[PET-OMat-S (machine-learned potential)] FeCoMn4 in P21/m (remark: doubtful: it relaxed to a cell whose proportions differ from the given one's by over 8%; without LO-TO splitting): maximum zone-center phonon frequency (no LO-TO splitting) = 260 cm-1
[HSE] CsNa2P in Fm-3m, cubic: V/N = 27 A^3/atom
[r²SCAN] sillimanite (Al2SiO5) in Pnma, orthorhombic: 50th-percentile optical transition energy = 13.96 eV
[LDA] KLaZrSnO6 in I-4, -1% biaxial strain in the (110) plane: theoretical min. direct gap = 3.769 eV